First-principles data

formula	space group	functional	result
ordered Mg0.2Hg0.8Se	R3m, No. 160	PET-MAD-S 1.6 (machine-learned potential)	G_VRH 13.50 GPa; Hill-averaged Young's modulus 36.92 GPa; elastic stiffness c11 69.62 GPa; elastic stiffness c12 37.88 GPa; elastic stiffness c13 32.21 GPa; elastic stiffness c33 73.93 GPa
YInCu2Te4	P2/m, No. 10	PET-OMat-S (machine-learned potential)	G_VRH 16.13 GPa; Hill-averaged Young's modulus 42.33 GPa; polycrystalline Poisson's ratio ν (Hill average) 0.312; polycrystalline longitudinal sound velocity 3.095 km/s; transverse acoustic velocity vT in polycrystalline form 1.619 km/s; Debye temperature from elastic wave velocities 176.8 K